A surface Zr atom (bonded to 5 O, and to 2 F of the adsorbate; 0.7 Å below the adsorbate-free surface's top heavy atom; one of 2 alike) beside reacted F2 (split into 2 × F (on Zr)) on bare monoclinic ZrO2(-111) (coverage 0.75 per nm²) was studied in HSE06 ΔSCF on r2SCAN+rVV10 geometries (remark: its lab check passed, but had no case like this; its calibration, in a metal, may not carry over; other products may be lower; less sure for a transition metal in a compound), where its Zr 3d5/2 XPS peak position on a binding-energy scale zeroed at the adsorbate-free surface's vacuum level and calibrated with one measured line equals 187.35 eV.